DFT results

crystal; symmetry; case; theory; remark; result
FrBr2; C2/m; -; PBEsol; without LO-TO splitting; ω_max(Γ) 220 cm^-1
trigonal Ga2NAs; P3m1, #156; +0.5% biaxial strain parallel to (11-20); SevenNet-0 (machine-learned potential); -; "E_strain 0.192 meV per atom; average in-plane stress (σ_xx + σ_yy)/2 (tensile > 0) 0.334 GPa"
AgRhPt2Al4; P4mm; -; SOGGA11; -; mean density of states in a window of roughly ±0.2 eV centred on E_F 0.350 states/eV per atom
orthorhombic Sn2HfSiO8; Cmm2, #35; -; PET-OMAD-S (machine-learned potential); -; "softest optical mode frequency at q = 0 (negative if unstable) 96.63 cm^-1; mean phonon thermal conductivity κ_ph at a temperature of 300 K 16.33 W/m·K; average lattice thermal conductivity of the isotopically pure crystal at 300 K 16.67 W/m·K"
rhombohedral RhAl3S6; R-3, #148; -; PET-OMat-S (machine-learned potential); -; "C44 49.10 GPa; Poisson's ratio from the Hill-averaged bulk and shear moduli 0.249; polycrystalline longitudinal elastic wave velocity v_l 6.616 km s⁻¹; transverse wave speed c_T in a polycrystalline solid 3.827 km s⁻¹; Debye temperature Θ_D from the average sound velocity 483.9 K"
TaAu5; C2/m; -; HISS+SOC; -; atomic volume 17 Å³ per atom
rhombohedral SnZnSe2; R3m, #160; -; LDA; doubtful: it includes the strain energy of another functional's geometry; E_f -0.4 eV atom⁻¹
trigonal TiSi2O6; P-31m, #162; -; PBEsol+DMFT; -; "largest lasting magnetic moment of any d shell in the paramagnetic regime 0.000 μ_B; highest instantaneous on-site magnetic moment of the d electrons 1.121 μ_B"